Crystal & Space group & Case & Method & Remark & Surface energy σ [J m-2] \\
\hline
MgLaPd₂Zn(100) & I4̄m2, tetragonal & 8.0 Å film & hybrid DFT (HSE06) & doubtful: it includes the strain energy of another functional's geometry & 1.06 \\
La₂ZnVO₆(112̄0) & R3̄, rhombohedral & 5.6 Å film & r2SCAN+D3(BJ) & doubtful: it includes the strain energy of another functional's geometry & 1.13 \\
PdSe2 & Pa-3 & (001) surface, 6.2 Å film & DFT (LDA) & doubtful: it includes the strain energy of another functional's geometry & 0.69 \\
SrRhNiGa₂(100) & I4̄m2, tetragonal & 4.1 Å film & PET-OMat-S (machine-learned potential) & - & 0.98 \\
Fe5Co3Pt2 & P4/mmm & (110) surface, 7.7 Å film & DFT (r2SCAN) & - & 2.41 \\
Ag₂GaS₃(010) & Cc, monoclinic & 17.9 Å film & DFT (r2SCAN) & - & 0.48 \\
MgCdZnSe₃(101̄0) & P6₃mc, hexagonal & 10.8 Å film & DFT (PBEsol) & - & 0.34 \\
TiAlV₂C₄(010) & C2/m, monoclinic & 4.4 Å film & DFT (LDA) & doubtful: it includes the strain energy of another functional's geometry & 3.73 \\
Nb3CrAl2C2 & P3m1 & (11-20) surface, 4.6 Å film & hybrid DFT (HSE06) & doubtful: it includes the strain energy of another functional's geometry & 2.63 \\
L21 ZrCu₂In(110) & - & 4.5 Å film & r2SCAN+SOC & - & 1.48 \\
ScCoH₃(100) & Cmcm, orthorhombic & 6.9 Å film & DFT (r2SCAN) & - & 1.73 \\
HfZrCSi(110) & P4/mmm, tetragonal & 12.5 Å film & SevenNet-0 (machine-learned potential) & - & 0.81 \\
InGeO₃(101̄0) & P3̄1m, trigonal & 18.5 Å film & DFT (LDA) & doubtful: it includes the strain energy of another functional's geometry & 1.29 \\
In₂Ga₃AsSb₄(010) & Imm2, orthorhombic & 6.6 Å film & DFT (PBEsol) & - & 0.55 \\
YSc₂Al(110) & P4mm, tetragonal & 7.0 Å film & HSEsol & doubtful: it includes the strain energy of another functional's geometry & 1.18 \\
Hf₂ZrNbN₄(112̄0) & R3̄m, rhombohedral & 4.7 Å film & DFT (PBEsol) & - & 2.88 \\
Zr4CuGa & P4/mcc & (101) surface, 8.1 Å film & DFT (r2SCAN) & - & 1.71 \\
Au₂Cu(001) & I4/mmm, tetragonal & 11.4 Å film & HSEsol+SOC & doubtful: it includes the strain energy of another functional's geometry & 1.04 \\
tetragonal zircon bismuth vanadate(100) & I4₁/amd, tetragonal & 3.7 Å film & DFT (PBEsol) & - & 0.38 \\
Ti₄Ru₅Al(101) & P4/mmm, tetragonal & 6.0 Å film & SevenNet-0 (machine-learned potential) & - & 2.38 \\
LuAgTe₂(100) & P4̄2₁m, tetragonal & 13.7 Å film & PET-OMAD-S+D3(BJ) (machine-learned potential) & - & 0.91 \\
IrSbS & Pca21 & (100) surface, 12.1 Å film & hybrid DFT (HSE06) & - & 1.34 \\
BaAu₅(101̄0) & P6/mmm, hexagonal & 12.0 Å film & DFT (PBEsol) & - & 1.08 \\
InGaB2As4 & P1 & (010) surface, 3.7 Å film & r2SCAN+rVV10 & doubtful: it includes the strain energy of another functional's geometry & 0.60 \\